Simulation summary

Formula & Space group & System & Method & Remark & Result \\
\hline
rhombohedral Pb$_2$ZrTiO$_6$ & R3m, No. 160 & Co atom occupying a Zr lattice site & r²SCAN & this charge state isn't settled & net atomic charge of Co from Bader analysis, defect charge state +4 1.70 e; net atomic charge of Co from Bader analysis, defect charge state +1 1.72 e; net atomic charge of Co from Bader analysis, defect charge state 0 1.65 e; net atomic charge of Co from Bader analysis, defect charge state -1 1.48 e; net atomic charge of Co from Bader analysis, defect charge state -2 1.36 e; net atomic charge of Co from Bader analysis, defect charge state -3 1.04 e \\
CoCl$_2$(10-14) with a single CoCl$_2$ unit added & - & added Co atom (originally bonded to 4 Cl) carrying 1 HCOO (the surface has 1 Cl fewer), 1.49 nm² supercell & r²SCAN+rVV10 & - & Bader net atomic charge (NAC) of Co 1.22 e; sum of the Bader charges of the ligands -0.70 e; Δz(Co), outward positive 0.34 angstrom; bond length from the Co atom to its nearest bonded surface atom 2.28 angstrom; remaining back-bond count of the Co atom to the surface 2 \\
bare CoO(100) surface & - & top Co atom (originally bonded to 5 O) carrying 1 CF3COO (the surface has 1 H on its O atoms), 1.42 nm² supercell & r²SCAN+rVV10 & - & Bader net atomic charge (NAC) of Co 1.34 e; sum of the Bader charges of the ligands -0.84 e; Δz(Co), outward positive 0.10 angstrom; bond length from the Co atom to its nearest bonded surface atom 2.05 angstrom; remaining back-bond count of the Co atom to the surface 4 \\
CuAu-ordered Ga$_{0.5}$Al$_{0.5}$As & P-4m2, No. 115 & Co interstitial, ordered alloy & r²SCAN & - & net atomic charge of Co from Bader analysis, defect charge state +1 0.28 e; net atomic charge of Co from Bader analysis, defect charge state 0 0.07 e; net atomic charge of Co from Bader analysis, defect charge state -1 -0.22 e \\